Computed values

1. cubic CeO2: r²SCAN crystallographic density D_x 7.11 g cm⁻³, formation energy with respect to competing phases -129 meV/atom, E_coh 6.94 eV atom⁻¹; vs measured: density 7132 kg/m³ (296 K)
2. Y2O4 (C2/m): GGA-PBEsol crystallographic density D_x 5.30 g cm⁻³, formation energy with respect to competing phases 3 meV/atom